## 4H-SiC (P63mc) with Se on 1.56% of the C sites (7.6×10²⁰ cm⁻³), periodic array of neutral dopants, site beside 4 Si (hexagonal), at the undoped r2SCAN lattice, site symmetry m
r2SCAN results
remark: not checked against measurements; another form is close in energy, and other methods may prefer it
average Se nearest-neighbor distance: 2.294 Å
minimum nearest-neighbour distance of Se: 2.233 Å
longest bond distance from Se to its first coordination shell: 2.467 Å
off-site displacement of the selenium atom: 0.12 Å
mean bond distance between the atom to be replaced and its first neighbours in the perfect host crystal: 1.886 Å
mean linear strain ε_lin if the fixed-cell constraint were released: 0.377 %